HfIr3B4 (P63/m), holes; r2SCAN + spin-orbit coupling (remark: The undoped crystal's own electrons and holes change the coefficient by 10 μV/K or more up to 10²¹ per cm³ at 300 K, up to 10²¹ at 600 K and up to 10²¹ at 900 K, and the second set's often at heavier doping and lower temperature too. Those values, of which some even have their sign reversed, hang on the overlap, and on giving electrons and holes the same relaxation time. r2SCAN can close a real gap. HSE06 gives these bands no gap); Seebeck coefficient at 900 K (doping 1e+18 per cm³) 0 μV/K; Seebeck coefficient at 900 K (doping 1e+19 per cm³) 0 μV/K; Seebeck coefficient at 900 K (doping 1e+20 per cm³) -1 μV/K; Seebeck coefficient at 900 K (doping 1e+21 per cm³) -9 μV/K
AlY$_3$O$_6$ (R-3), hole carriers; r2SCAN + spin-orbit coupling; Seebeck coefficient at 300 K (doping 1e+18 per cm³) 700 μV/K; Seebeck coefficient at 300 K (doping 1e+19 per cm³) 502 μV/K; Seebeck coefficient at 300 K (doping 1e+20 per cm³) 305 μV/K; Seebeck coefficient at 300 K (doping 1e+21 per cm³) 116 μV/K